At the DFT (r2SCAN) level, LiSrScN2 (No. 14) shows a K0 of 82 GPa.
According to r2SCAN+rVV10, pyrite-type MgTe2 (No. 205) has a shallow-donor binding energy in the hydrogenic effective-mass approximation of 46.7 meV, an aB* of a hydrogen-like donor of 12.4 Å and an effective static dielectric constant seen by a point charge of 12.5.
According to DFT (r2SCAN), the (100) Na3GaO3 surface (No. 14) has a valence band maximum below the vacuum level of 3.54 eV.
According to hybrid DFT (HSE06), Ta2O5 (No. 62) has a formation energy of -2.91 eV per atom. Experimentally, Ta2O5 (phase not stated) has a formation enthalpy of -2090 kJ/mol (298 K).
At the DFT (r2SCAN) level, the (081) Cr5B6 surface (No. 65) shows an E_vac − EF of 4.96 eV.
According to r2SCAN+rVV10, LiLa3SiS7 (No. 173) has a volume per atom of 22.2 Å3/atom.
According to RPBE, the (110) Mn2NiSi surface (No. 216) (slab: large) has an Ead of H using RPBE of -0.56 eV, an Ead of N using RPBE of -0.87 eV and a difference in energy of adsorption (H minus N) at the GGA-RPBE level of 0.31 eV.
According to DFT (r2SCAN), Ca2TiO4 (No. 61) has a K0 of 149 GPa.
According to DFT (LDA), InAlO3 (No. 62) has a volume per atom of 9.5 Å3/atom.
At the DFT (r2SCAN) level, Cr4ZrN5 (C2/m) shows a calculated density of 6.36 g/cm^3, an energy above the convex hull of competing phases of 54 meV per atom, a cohesive energy (E_coh) of 5.38 eV per atom and a DOS at EF of 0.22 per eV per atom.
At the DFT (r2SCAN) level, TlTaF6 (R-3) shows a shear modulus of 9 GPa and a Young's modulus E of 24 GPa.
According to r2SCAN+rVV10, the (001) AgMg2AlSe4 surface (No. 121) has a surface energy per unit area of 0.75 J/m2.
According to r2SCAN+rVV10, Bi2Se3 (No. 11) has a calculated density of 7.46 g/cm^3, an energy above the convex hull of competing phases of 45 meV per atom and a cohesive energy (E_coh) of 3.03 eV per atom. Experimentally, Bi2Se3 (R-3m) has a cohesive energy of 2.62 eV per atom (heats of formation). Experimentally, Bi2Se3 (tetradymite, R-3m) has a density of 7.51 g/cm³.
According to DFT (r2SCAN), Hf2Ni3Si5 (No. 72) has a formation energy of -0.60 eV per atom.
According to DFT (r2SCAN), the (010) surface of kappa-Ga2O3 (Pna21) has a surface energy per unit area of 1.43 J/m2.
According to r2SCAN+rVV10, the (110) Th2HgTe surface (No. 225) has a surface energy per unit area of 0.94 J/m2.
According to r2SCAN+rVV10, the (001) KTh2ONF4 surface (No. 119) (remark: may be polar) has a surface energy per unit area of 1.44 J/m2.
According to DFT (r2SCAN), CrGe2 (No. 180) has a formation energy of 0.18 eV per atom.
At the r2SCAN+rVV10 level, Cu2MgSiTe4 (No. 7) shows a magnetic moment per atom of 0.00 μB/atom.
According to DFT (r2SCAN), Zr3Fe2Ge2Si (No. 63) has a formation energy of -0.65 eV per atom.
According to r2SCAN+rVV10, the (10-12) BaAc2GeSe2 surface (No. 164) has an E_vac − EF of 3.09 eV.
According to DFT (r2SCAN), Cr3SnC6SbTe2 (No. 156) (remark: the magnetic order is undecided) has a maximum magnetic moment on an individual atom of 3.45 μ_B, a Js of 0.14 T, an absolute value of the spin polarization at EF of 15 % and an energy of the lowest non-ferromagnetic order relative to the ferromagnetic state of -248 meV per magnetic atom.
At the hybrid DFT (HSE06) level, GaCr3O6 (R3) shows a volume per atom of 9.6 Å3/atom.
At the DFT (r2SCAN) level, TaIr4Ge (No. 65) shows a volume per atom of 15.8 Å3/atom.
At the DFT (r2SCAN) level, Hf5Nb4C6 (No. 12) shows a magnetic moment per atom of 0.00 μB/atom.
According to DFT (r2SCAN), the (011) PbSm2ZrO7 surface (No. 74) (remark: may be polar) has a surface energy per unit area of 1.02 J/m2.
At the DFT (r2SCAN) level, ScTaGe (I4/mmm) shows a shear modulus of 48 GPa and a Young's modulus E of 128 GPa.
At the DFT (r2SCAN) level, CaLa2Mg3Ag3As6 (No. 157) shows a volume per atom of 23.4 Å3/atom.
At the r2SCAN+rVV10 level, Bi2Hg3OF10 (No. 1) shows a calculated VBM–CBM gap of 3.12 eV.
According to DFT (r2SCAN), H_i in Ti2Os3Si (No. 164) has a ΔV_rel(H_i) of 2.4 Å^3 and a net cell magnetic moment change ΔM for one added H atom of 0.00 μ_B.
At the DFT (LDA) level, Sc2Ti2N3 (R-3m) shows a magnetic moment per atom of 0.00 μB/atom.
According to DFT (r2SCAN), KSc4GeS4 (No. 166) has a formation energy of -1.84 eV per atom.